DFT results

Within optPBE-vdW, Co₁₂P₇Zr₂ in P6̄, no. 174 is found to have a DOS within ~0.4 eV of E_F of 0.752 states/eV per atom, a spin polarization near E_F of -16.43 % and a largest on-site spin moment of 0.763 μ_B.

Within DFT-HSE06, the (100) GaNbO₆Sr₂ surface in I4/m, no. 87 (8.3 Å slab) is found to have an electron affinity of 2.43 eV.

Within HISS, the (100) Al₂AsInP₂ surface in I4̄m2, no. 119 (6.0 Å slab) is found to have a valence band maximum below the vacuum level of 6.06 eV.

FeIr₃Zn₂ in Cmmm, no. 65 was studied in DFT-r2SCAN, where its DOS within ~0.4 eV of E_F equals 0.508 states/eV per atom, its spin polarization near E_F equals 23.36 % and its largest on-site spin moment equals 3.389 μ_B.

Na₂O₄PTl in I4̄2m, no. 121 was studied in DFT-r2SCAN, where its lattice parameter along the a axis equals 5.614 Å and its lattice constant c equals 7.344 Å.

Within MACE-MPA-0 (machine-learned potential), Ag₃Sc₂ in I4/mmm, no. 139 is found to have a C44 of 50.27 GPa and a Poisson's ratio (Hill) of 0.304.

Within DFT-r2SCAN, the Hf(Ga) defect in Ga₂Te₅ (digallium pentatelluride) in I4/m, no. 87 (1 out of 8) is found to have a substitutional energy of 0.19 eV.

The Oᵢ⁰ defect in Cu₂Mg₃Rh in P3̄m1, no. 164 (36-atom supercell) was studied in DFT-r2SCAN, where its DOS within ~0.4 eV of E_F equals 0.362 states/eV per atom.

Within WC, F₃HMg₈N₄ in R3̄m, no. 166 (remark: doubtful: it includes the strain energy of another functional's geometry) is found to have a heat of formation of -1.47 eV/atom.

CuIn₂Pd₃ in P4/mmm, no. 123 was studied in r2SCAN+SOC, where its DOS within ~0.2 eV of E_F equals 0.366 states/eV per atom.

The (001) surface of HgSe (mercury(II) selenide) in Pmmn, no. 59 (19.2 Å slab) was studied in DFT-PBEsol, where its surface energy equals 0.33 J/m^2.

Within DFT-HSE06, MoN₂WZr in Cc, no. 9 is found to have a DOS within ~0.4 eV of E_F of 0.276 states/eV per atom.

Se₂TeY₂ in Immm, no. 71 was studied in SCAN+rVV10, where its m_e* equals 0.40 m₀.

The In(Ta) defect in Pd₂Ta in Immm, no. 71 (1 out of 9) was studied in DFT-HSE06, where its DOS within ~0.4 eV of E_F equals 0.433 states/eV per atom.

the (010) ordered Mg₀.₅Cd₀.₅S surface in Cm, no. 8 (6.1 Å slab) was studied in DFT-HSE06, where its theoretical minimum vertical band gap equals 3.483 eV.

Within DFT-HSE06, the (100) surface of PdNi4 in I4/mmm (8.9 Å film) (remark: doubtful: the cells may be in different spin or electronic states, so their differences needn't come from the stated change) is found to have a DOS within ~0.2 eV of E_F of 0.274 states/eV per atom, a spin polarization near E_F of -15.89 % and a largest on-site spin moment of 1.247 μ_B.

Within DFT-HSE06, the (11-20) surface of YScSe2 in R3m (3.8 Å film) is found to have a DOS within ~0.2 eV of E_F of 0.518 states/eV per atom.

The (001) surface of CuWO₄ (cupric tungstate) in P2₁/c, no. 14 (10.5 Å slab) was studied in DFT-PBEsol (remark: not the ground state), where its valence band maximum below the vacuum level equals 6.62 eV.

Within SevenNet-l3i5 (machine-learned potential), the v(Si)⁰ defect (site 2 of 9) in ordered Sn₀.₂₅Si₀.₇₅ in Pm, no. 6 (in the silicon-rich limit, using a cell of 24 atoms) is found to have a ΔE_f of 0.25 eV.

AsLa₂Se in C2/c, no. 15 was studied in DFT-r2SCAN, where its average distance d_avg from As to the 6 nearest atoms equals 3.048 Å.

Within BEEF-vdW, the (101) B₂FeMn₂ surface in P4/mbm, no. 127 (9.0 Å slab) is found to have a DOS within ~0.2 eV of E_F of 0.746 states/eV per atom, a spin polarization near E_F of 19.01 % and a largest on-site spin moment of 3.141 μ_B.

Within GAM, the (100) surface of Ti4TaN4 in I4/m (10.0 Å film) (remark: doubtful: it includes the strain energy of another functional's geometry) is found to have a surface energy of 2.11 J/m^2.

Within DFT-HSE06, a neutral Al vacancy (site 1 of 2) in AlB2N3 in Pm (48-atom cell) (remark: doubtful) is found to have a theoretical widest band gap in the vicinity of the Fermi level of 1.916 eV.

Within BEEF-vdW, the Ti(Zr) defect in Hf₂S₄Se₂Zr in P1, no. 1 (1 out of 4) is found to have a substitutional energy of 0.91 eV.

Y2SnN in P63/mmc was studied in PET-OMat-S (machine-learned potential), where its incompressibility equals 90 GPa.

Within DFT-PBEsol, Rh₂Sn in Pnma, no. 62 is found to have a DOS within ~0.4 eV of E_F of 0.723 states/eV per atom.

MnPd2Au in P4/mmm was studied in PBEsol+DMFT, where its highest long-lived on-site d-electron moment in the paramagnetic (PM) phase equals 4.130 μ_B and its instantaneous d-shell moment (maximum over sites) equals 4.205 μ_B.

the (101̄0) Au₃Cu₂In₃Pd surface in P6̄2m, no. 189 (6.6 Å slab) was studied in BLYP, where its E_vac − E_F equals 4.26 eV.

the (001) CrTa₂ surface in I4/mmm, no. 139 (14.5 Å slab) was studied in MACE-MPA-0 (machine-learned potential), where its surface energy equals 2.62 J/m^2.

The Bi(S) defect in ordered Mg₀.₂₅Zn₀.₇₅S in P4̄3m, no. 215 (1 out of 16) was studied in DFT-r2SCAN, where its net spin magnetic moment per cell equals 1 μ_B and its largest on-site spin moment equals 0.270 μ_B.

Within PET-OMAD-S+D3(BJ) (machine-learned potential), SbH4I in P4/nmm is found to have a heat of formation of 0.06 eV/atom.

A substitutional vanadium impurity at the tin site in HfSe₄Sn in P3̄m1, no. 164 (1 out of 6) was studied in r2SCAN+D3(BJ), where its largest on-site spin moment equals 1.289 μ_B.